Calculated properties

With PBEsol ΔSCF on r2SCAN+rVV10 geometries, we obtain for a surface Ga atom (bonded to 3 O, and to N of the adsorbate; 1.9 Å below the adsorbate-free surface's top heavy atom) beside intact adsorbed Ta(NMe2)5 on bare a-InGaZnO4 (coverage 0.86 per nm²) (remark: its lab check passed, but had no case like this; one small patch, and a learned potential made the glass; partly dissociated, with a bond stretched by over 18%; its calibration, in a metal, may not carry over; at best metastable, as a reacted form is lower; a bond of the surface opens) a Ga 2p3/2 binding energy (referenced to the vacuum level of the adsorbate-free surface, calibrated to one measured line) of 1122.58 eV.